Compound; Symmetry; Case; Method; Result
Ti-Nb-Ni compound TiNbNi; Ima2; -; SevenNet-0 (machine-learned potential); "GH 33.61 GPa; Young's modulus (Voigt–Reuss–Hill average) 94.86 GPa; VRH Poisson's ratio 0.411; longitudinal acoustic velocity (polycrystalline average) 5.553 km/s; isotropic aggregate VS 2.158 km/s; Debye temperature from elastic constants 293.4 K"
Nb4Rh4SbAs3; P-43m; -; MACE-MPA-0 (machine-learned potential); lowest zone-centre optic mode frequency (negative when imaginary) 61.29 cm^-1
GeSe2; P63mc; -1.5% biaxial strain in the (0001) plane; rVV10; cell volume per atom 23.2 A^3/atom
magnesium lead tin selenide Mg₂PbSnSe₄; Pmm2; -; SCAN+rVV10; calculated direct band gap 1.213 eV